First-principles data

compound; case; theory; remark; result
amorphous HfOF2 (a-HfOF2); reaction HfBr3* + F* + HBr(g) → HfBr4* + HF(g) at a top Hf atom (originally bonded to 6 F), 1.39 nm² cell; HSE06-D3(BJ)//r2SCAN+rVV10; "not checked against measurements; a state may be metastable; one site of one small amorphous model"; reaction energy of the ligand's uptake 0.53 eV
Ir(111), with a quarter layer of O in fcc hollows (2×2); "C atom (bonded to H and 2 C, and to Ir of the surface; one of 4 alike) of intact adsorbed aniline, coverage 0.98 per nm²"; PBEsol ΔSCF on r2SCAN+rVV10 geometries; "not checked against measurements; a bond of the surface opens"; core-level C 1s binding-energy shift (relative to C bonded to H and 2 C in gaseous aniline, a mean over 4 such atoms, after adding the adsorbate-free surface's work function) 0.25 eV
SiH2I adsorbed on the CH3-precovered Si-terminated TaSi2(10-12) surface (7.9 CH3/nm²); 1.53 nm² cell; RPBE//rev-vdW-DF2; "the same calculation in rev-vdW-DF2 missed its lab check on clean surfaces; the surface itself rearranges; the layer rearranges into a higher form than its reference, and a lower one may exist; an adsorbed state may be short-lived; the layer has a lower arrangement that the search missed"; "formation energy (against SiH4(g), HI(g) and H2(g)) 0.17 eV; change in adsorption energy from the clean surface (positive if weaker) 1.15 eV"
formation of [Ge(C2H3O2)2(OH)4]²⁻ from [Ge(C2H3O2)(OH)5]²⁻ and C2H4O2 in aqueous solution with release of H2O; ligand, in any protonation state: acetate; DLPNO-CCSD(T)/CBS//B3LYP-D4 plus ωB97M-V/SMD solvation with no outer waters; not checked against measurements, and ωB97M-V/SMD's mean absolute error on binding constants is 9.3 log units; log10 of the equilibrium constant at 25 °C 4.0